| formula | space group | functional | remark | result |
|---|---|---|---|---|
| IrSiS | P2$_{1}$ | r²SCAN | signs depend on the cell's orientation | piezoelectric strain tensor component d$_{14}$ -0.5 pC/N; piezoelectric strain tensor component d$_{16}$ -1.2 pC/N; piezoelectric strain tensor component d$_{21}$ -0.1 pC/N; piezoelectric strain tensor component d$_{22}$ -0.5 pC/N; piezoelectric strain tensor component d$_{23}$ 0.1 pC/N; piezoelectric strain tensor component d$_{25}$ 1.0 pC/N |
| Ge$_{3}$N$_{4}$ | P31c | r²SCAN | signs depend on the cell's orientation | piezoelectric strain tensor component d$_{11}$ -0.3 pC/N; piezoelectric strain tensor component d$_{15}$ -0.5 pC/N; piezoelectric strain tensor component d$_{31}$ -0.1 pC/N; piezoelectric strain tensor component d$_{33}$ 0.5 pC/N |
| Ti$_{3}$Ni$_{4}$Bi$_{2}$Sb$_{2}$ (titanium nickel bismuth antimonide) | I$\bar{4}$2m | r²SCAN | signs depend on the cell's orientation | piezoelectric strain tensor component d$_{14}$ -7.6 pC/N; piezoelectric strain tensor component d$_{36}$ -7.4 pC/N |
| TiFeCoAl | F-43m | r²SCAN | signs depend on the cell's orientation | piezoelectric strain tensor component d$_{14}$ -2.6 pC/N |
| Ti$_{3}$O$_{3}$N$_{2}$ | Cm | r²SCAN | signs depend on the cell's orientation | piezoelectric strain tensor component d$_{31}$ -0.2 pC/N; piezoelectric strain tensor component d$_{32}$ -0.2 pC/N; piezoelectric strain tensor component d$_{33}$ 3.6 pC/N; piezoelectric strain tensor component d$_{35}$ 0.6 pC/N |
| BaZnB2O5 | C2 | r²SCAN | signs depend on the cell's orientation | piezoelectric strain tensor component d$_{34}$ 8.2 pC/N; piezoelectric strain tensor component d$_{36}$ -5.1 pC/N |
| ordered CdTe$_{0.5}$Se$_{0.5}$ | P3m1 | r2SCAN+rVV10 and r2SCAN | signs depend on the cell's orientation | piezoelectric strain tensor component d$_{15}$ 10.3 pC/N; piezoelectric strain tensor component d$_{22}$ -3.5 pC/N; piezoelectric strain tensor component d$_{31}$ 2.9 pC/N; piezoelectric strain tensor component d$_{33}$ -5.7 pC/N |
| Sr$_{2}$MgBiSb (strontium magnesium bismuth antimonide) | Cmc2$_{1}$ | r2SCAN+rVV10 and r2SCAN | signs depend on the cell's orientation | piezoelectric strain tensor component d$_{15}$ -1.2 pC/N; piezoelectric strain tensor component d$_{24}$ -10.4 pC/N; piezoelectric strain tensor component d$_{31}$ -5.3 pC/N; piezoelectric strain tensor component d$_{32}$ -20.7 pC/N; piezoelectric strain tensor component d$_{33}$ 40.8 pC/N |
| Co(IO$_{3}$)$_{2}$ | P2$_{1}$ | r2SCAN and HSE06 | signs depend on the cell's orientation | piezoelectric strain tensor component d$_{34}$ -27.0 pC/N; piezoelectric strain tensor component d$_{36}$ 3.8 pC/N |
| LaBiCu2O2Se2 | P4mm | r²SCAN | signs depend on the cell's orientation | piezoelectric strain tensor component d$_{15}$ -133 pC/N; piezoelectric strain tensor component d$_{31}$ 0.0 pC/N; piezoelectric strain tensor component d$_{33}$ -2.1 pC/N |
| ZnIn2Te3S | P1 | r2SCAN+rVV10 and r2SCAN | signs depend on the cell's orientation | piezoelectric strain tensor component d$_{21}$ -2.3 pC/N; piezoelectric strain tensor component d$_{22}$ 3.0 pC/N; piezoelectric strain tensor component d$_{23}$ -0.6 pC/N; piezoelectric strain tensor component d$_{24}$ -4.4 pC/N; piezoelectric strain tensor component d$_{25}$ 7.0 pC/N; piezoelectric strain tensor component d$_{26}$ 0.0 pC/N |
| SrAg2GeSeS3 | P1 | r²SCAN | signs depend on the cell's orientation | piezoelectric strain tensor component d$_{21}$ 0.3 pC/N; piezoelectric strain tensor component d$_{22}$ -4.4 pC/N; piezoelectric strain tensor component d$_{23}$ 4.5 pC/N; piezoelectric strain tensor component d$_{24}$ -2.1 pC/N; piezoelectric strain tensor component d$_{25}$ -2.4 pC/N; piezoelectric strain tensor component d$_{26}$ 0.0 pC/N |
| KFe(HPO$_{3}$)$_{2}$ | P6$_{3}$mc | r2SCAN+U and HSE06 | signs depend on the cell's orientation | piezoelectric strain tensor component d$_{15}$ 15.9 pC/N; piezoelectric strain tensor component d$_{31}$ -0.5 pC/N; piezoelectric strain tensor component d$_{33}$ 8.4 pC/N |
| Zn$_{2}$In$_{2}$S$_{5}$ (zinc indium sulfide) | P6$_{3}$mc | r2SCAN+rVV10 and r2SCAN | signs depend on the cell's orientation | piezoelectric strain tensor component d$_{15}$ 5.4 pC/N; piezoelectric strain tensor component d$_{31}$ -2.2 pC/N; piezoelectric strain tensor component d$_{33}$ 13.4 pC/N |
| SrSi$_{7}$P$_{10}$ | P1 | r²SCAN | signs depend on the cell's orientation | piezoelectric strain tensor component d$_{11}$ 1.8 pC/N; piezoelectric strain tensor component d$_{12}$ 3.4 pC/N; piezoelectric strain tensor component d$_{13}$ -4.6 pC/N; piezoelectric strain tensor component d$_{14}$ 2.1 pC/N; piezoelectric strain tensor component d$_{15}$ 12.6 pC/N; piezoelectric strain tensor component d$_{16}$ -1.4 pC/N |
| V5W3O20 | P1 | r2SCAN+U and HSE06 | signs depend on the cell's orientation | piezoelectric strain tensor component d$_{11}$ -2.8 pC/N; piezoelectric strain tensor component d$_{12}$ 0.6 pC/N; piezoelectric strain tensor component d$_{13}$ 1.1 pC/N; piezoelectric strain tensor component d$_{14}$ 0.1 pC/N; piezoelectric strain tensor component d$_{15}$ -0.1 pC/N; piezoelectric strain tensor component d$_{16}$ 0.0 pC/N |
| AgInTeSe | Cc | r2SCAN+rVV10 and r2SCAN | signs depend on the cell's orientation | piezoelectric strain tensor component d$_{11}$ -1.2 pC/N; piezoelectric strain tensor component d$_{12}$ 1.2 pC/N; piezoelectric strain tensor component d$_{13}$ 0.5 pC/N; piezoelectric strain tensor component d$_{15}$ -10.3 pC/N; piezoelectric strain tensor component d$_{24}$ 10.2 pC/N; piezoelectric strain tensor component d$_{26}$ 3.5 pC/N |
| BaSr$_{2}$Y$_{6}$O$_{12}$ (barium strontium yttrium oxide) | P$\bar{6}$ | r²SCAN | signs depend on the cell's orientation | piezoelectric strain tensor component d$_{11}$ -1.0 pC/N; piezoelectric strain tensor component d$_{22}$ 1.6 pC/N |
| InAl$_{2}$N$_{3}$ (indium aluminum nitride) | Cmc2$_{1}$ | r²SCAN | signs depend on the cell's orientation | piezoelectric strain tensor component d$_{15}$ 4.2 pC/N; piezoelectric strain tensor component d$_{24}$ 3.7 pC/N; piezoelectric strain tensor component d$_{31}$ 2.7 pC/N; piezoelectric strain tensor component d$_{32}$ 2.6 pC/N; piezoelectric strain tensor component d$_{33}$ -6.0 pC/N |
| ZrNbO4F | P2221 | r²SCAN | signs depend on the cell's orientation | piezoelectric strain tensor component d$_{14}$ -0.9 pC/N; piezoelectric strain tensor component d$_{25}$ 0.7 pC/N; piezoelectric strain tensor component d$_{36}$ -2.0 pC/N |
| TiCoBi intermetallic | F$\bar{4}$3m | r²SCAN | signs depend on the cell's orientation | piezoelectric strain tensor component d$_{14}$ -34.1 pC/N |
| ZrAsO$_{4}$ | Cm | r²SCAN | signs depend on the cell's orientation | piezoelectric strain tensor component d$_{11}$ -1.0 pC/N; piezoelectric strain tensor component d$_{12}$ 0.9 pC/N; piezoelectric strain tensor component d$_{13}$ 1.2 pC/N; piezoelectric strain tensor component d$_{15}$ -5.7 pC/N; piezoelectric strain tensor component d$_{24}$ 0.3 pC/N; piezoelectric strain tensor component d$_{26}$ 0.6 pC/N |
| Y$_{3}$FeAlS$_{7}$ (yttrium iron aluminum sulfide) | P6$_{3}$ | r2SCAN and HSE06 | signs depend on the cell's orientation | piezoelectric strain tensor component d$_{14}$ 0.3 pC/N; piezoelectric strain tensor component d$_{15}$ 2.6 pC/N; piezoelectric strain tensor component d$_{31}$ 2.8 pC/N; piezoelectric strain tensor component d$_{33}$ -11.0 pC/N |
| Cu$_{2}$MgSiSe$_{2}$S$_{2}$ | Fmm2 | r²SCAN | signs depend on the cell's orientation | piezoelectric strain tensor component d$_{15}$ -1.5 pC/N; piezoelectric strain tensor component d$_{24}$ 5.3 pC/N; piezoelectric strain tensor component d$_{31}$ -4.3 pC/N; piezoelectric strain tensor component d$_{32}$ 2.2 pC/N; piezoelectric strain tensor component d$_{33}$ 3.8 pC/N |